DFT results

Within r2SCAN+rVV10, a Cl atom (in ClMoO2; bonded to Mo) of the adsorbed product of the step O-H* + MoO2Cl2 → O-MoO2Cl* + HCl on (0001) face of hexagonal-phase La₂O₃ after hydroxylation, with OH at an areal density of 10.0 nm⁻² (surface coverage 0.83 nm⁻²) (remark: one of several forms of this termination; the surface is metastable, as it has a lower form; the product may have lower forms) is found to have a d(Cl–Mo) of 2.47 Å and a vertical offset Δz from the highest non-H atom of the pre-adsorption surface of 1.9 Å.